First-principles data

When the reaction HfCl4 → HfCl3* + Cl* at a full inhibitor layer of 1,3-dimethylimidazol-2-ylidene (bound by IMe → C5H7N2* + ½ H2; 3.4 per nm²), less one molecule per cell, on clean W(110) (1.48 nm² periodic slab model) is calculated with optB88-vdW//r2SCAN+rVV10 (remark: not checked against measurements), the apparent barrier (transition state vs. separated reactants) is -2.20 eV, the increase in TS energy caused by the inhibitor, relative to the uninhibited surface, each at its best site is 0.24 eV and the energy of the adsorbed products relative to the separated reactants is -2.26 eV.

When the reaction [C7H5O2]* + Ru(EtCp)2 → EtCp* + [C7H5O2]Ru(EtCp) (Ru(EtCp)2 = bis(ethylcyclopentadienyl)ruthenium) at a full inhibitor layer of benzoic acid (bound by PhCOOH + NH2* → C7H5O2* + NH3; 4.3 per nm²), less one molecule per cell, on amorphous Si3N4 with 4.3 NH2 and 4.3 NH per 100 Å² of surface (1.16 nm² periodic slab model) is calculated with HSE06-D3(BJ)//r2SCAN+rVV10 (remark: not checked against measurements; from a constrained structure, not a true saddle; its edge-sharing tetrahedra may be unusually reactive; one patch of a glass that a learned potential made; the slab has a lower form), the apparent barrier (transition state vs. separated reactants) is 6.46 eV and the activation energy Ea referenced to the adsorbed state is 7.30 eV.